Simulation summary

Within hybrid DFT (HSE06), Ge substituting for In (site 1 of 4) in In8P7As (Pmmm) (1 in 16) is found to have a substitution energy E_sub of 0.55 eV.